rev-vdW-DF2 predicts that the reaction Mo(PhMe)2* → Mo(cyclo[C(CH2)CHCHCHCHCH])(PhMe)* + H* on Mo(110) (remark: this method missed its lab check) has an E_TS − E_IS, with the adsorbed reactant as initial state of 0.41 eV and a saddle-point energy with respect to the gaseous reactant of -1.65 eV.
optB88-vdW//rev-vdW-DF2 predicts that the reaction CH3C(CH2)C(CH2)(CH3)O* → dmbd* + O* on Ru(10-11) (dmbd: 2,3-dimethylbutadiene) (remark: the same calculation in rev-vdW-DF2 missed its lab check) has an E_TS − E_IS, with the adsorbed reactant as initial state of 0.42 eV.
rev-vdW-DF2 predicts that *PFO → *PO + *F over Rh(211) (remark: this method missed its lab check) has an E_TS − E_IS, with the adsorbed reactant as initial state of 0.69 eV.